Simulation summary

PbMgHg$_2$F$_8$ in P2/m, monoclinic | r2SCAN meta-GGA | ΔE$_f$: -2.3 eV per atom
TiWCo$_6$ in Cmmm, orthorhombic | r2SCAN meta-GGA | ΔE$_f$: 0.0 eV per atom
Pt$_5$In$_2$S$_6$ in P2$_1$/c, monoclinic | r2SCAN meta-GGA | ΔE$_f$: -0.5 eV per atom
Tl$_3$OBr in P6$_3$/mmc, hexagonal | r²SCAN+rVV10 | ΔE$_f$: -0.8 eV per atom
CdSbO$_2$Cl in P2$_1$/m, monoclinic | r2SCAN meta-GGA | ΔE$_f$: -1.4 eV per atom
InHfTaO$_6$ in P$\bar{3}$1c, trigonal | r2SCAN meta-GGA | ΔE$_f$: -2.9 eV per atom
Zn$_2$In$_3$Ga$_4$ in P$\bar{1}$, triclinic | r2SCAN meta-GGA | ΔE$_f$: 0.1 eV per atom
NaLu(CO$_3$)$_2$ in C2/c, monoclinic | r2SCAN meta-GGA | ΔE$_f$: -2.3 eV per atom
Na2MoO2F4·H2O in P212121 | r²SCAN+rVV10 | ΔE$_f$: -2.3 eV per atom
Ca$_2$Au$_2$Sn in P4/mbm, tetragonal | r2SCAN meta-GGA | ΔE$_f$: -0.8 eV per atom
K$_4$Cu$_3$F$_{10}$ in I4/mmm, tetragonal | r2SCAN meta-GGA | ΔE$_f$: -2.4 eV per atom
ScRuSn in P4/nmm | r2SCAN meta-GGA | ΔE$_f$: -0.6 eV per atom
Na5At4Cl in I4/mmm | r²SCAN+rVV10 | ΔE$_f$: -1.4 eV per atom
PbCuF$_5$ in P$\bar{1}$, triclinic | r²SCAN+U | ΔE$_f$: -2.0 eV per atom
K$_3$AgO$_2$ in Pnnm, orthorhombic | r2SCAN meta-GGA | ΔE$_f$: -1.1 eV per atom
ordered BaSe$_{0.75}$S$_{0.25}$ in Cmmm, orthorhombic | r²SCAN+rVV10 | ΔE$_f$: -2.4 eV per atom
YPt$_2$GaGe in P4/nmm, tetragonal | r2SCAN meta-GGA | ΔE$_f$: -1.0 eV per atom
La$_4$Pt$_3$Cu in Pm, monoclinic | r2SCAN meta-GGA | ΔE$_f$: -1.0 eV per atom
ScIr6Ga5 in Immm | r2SCAN meta-GGA | ΔE$_f$: -0.6 eV per atom
Tl$_3$DyY$_2$Se$_6$ in C2/m, monoclinic | r²SCAN+rVV10 | ΔE$_f$: -1.6 eV per atom
C$_{18}$H$_{10}$F$_4$ in P$\bar{1}$, triclinic | r²SCAN+rVV10 | ΔE$_f$: -0.2 eV per atom
BaAgAuIn in R3m | r2SCAN meta-GGA | ΔE$_f$: -0.5 eV per atom
Pd$_4$Au$_2$Sn in P1, triclinic | r2SCAN meta-GGA | ΔE$_f$: -0.3 eV per atom
AgZn4Ga5 in C2/m | r2SCAN meta-GGA | ΔE$_f$: 0.1 eV per atom
K3YAc2Te6 in C2/m | r²SCAN+rVV10 | ΔE$_f$: -1.7 eV per atom
HgCr(SeO$_4$)$_2$ in C2/m, monoclinic | r2SCAN meta-GGA | ΔE$_f$: -0.9 eV per atom
Ca2AuZn in P21/m | r2SCAN meta-GGA | ΔE$_f$: -0.6 eV per atom
BaLaAu$_2$ in P2$_1$/m, monoclinic | r2SCAN meta-GGA | ΔE$_f$: -0.8 eV per atom
Mo2RuSi in Immm | r2SCAN meta-GGA | ΔE$_f$: -0.3 eV per atom
ordered Hf$_{0.5}$Ti$_{0.5}$Zn$_2$ in Pmmm, orthorhombic | r2SCAN meta-GGA | ΔE$_f$: -0.2 eV per atom
Li$_2$BaAs$_2$ in I4/mmm, tetragonal | r2SCAN meta-GGA | ΔE$_f$: -1.0 eV per atom
Na2CaNpO4 in P2/m | r2SCAN meta-GGA | ΔE$_f$: -2.8 eV per atom